Calculated properties

[r2SCAN ΔSCF on r2SCAN+rVV10 geometries] bare Rh(111) surface, C atom (bonded to 3 H and Si; C-Si 1.87 Å; one of 3 alike) of intact adsorbed SiMe4, coverage 1.01 per nm² (remark: not checked against measurements): initial-state part of the C 1s shift (relative to C bonded to 3 H and Si in gaseous SiMe4, after adding the adsorbate-free surface's work function) = 0.89 eV
[r2SCAN ΔSCF] α-Al₂O₃, interstitial C, charge +2, atom: C with 3 O at 1.42 to 1.51 Å and 1 Al at 1.98 Å, part of the defect (remark: such values missed their lab check; metastable, as the same atoms form a lower defect): initial-state component of the C 1s XPS chemical shift, referenced to carbon substituting for aluminum in the +1 charge state = -2.72 eV
[r2SCAN ΔSCF on r2SCAN+rVV10 geometries] amorphous HfO₂ with 6.7 OH groups/nm², C atom (bonded to 3 F and C; C-F 1.33 to 1.38 Å, C-C 1.51 Å) of intact adsorbed hexafluoroacetylacetone (enol), coverage 0.84 per nm² (remark: not checked against measurements; one small patch, and a learned potential made the glass; at best metastable, as a reacted form is lower; a bond of the surface opens): initial-state part of the C 1s shift (relative to C bonded to 3 F and C in gaseous Hhfac, 1.32, 1.34, 1.35 and 1.54 Å from its heavy neighbours) = -0.08 eV
[r2SCAN ΔSCF on r2SCAN+rVV10 geometries] bare Ir(111) surface, C atom (in C9H15Pt; bonded to 3 H and Pt; C-Pt 2.05 Å) of the adsorbed product of the step Pt(MeCp)Me3 → C9H15Pt* + H* (Pt(MeCp)Me3 dissociates at a C-H bond of the ring's methyl), coverage 0.98 per nm² (remark: not checked against measurements; the product may have lower forms): initial-state part of the C 1s shift (relative to C bonded to 3 H and Pt in gaseous Pt(MeCp)Me3, after adding the adsorbate-free surface's work function) = 2.25 eV